Calculated properties

Q: What does PET-OMat-S (machine-learned potential) give for Sn$_6$Cu$_2$Au$_3$Co (C2/m)?
A: The bulk modulus B is 81 GPa.

Q: What does HSE12s give for Al$_2$B$_4$SbPAs$_4$ (Cm)?
A: The bulk modulus B is 111 GPa.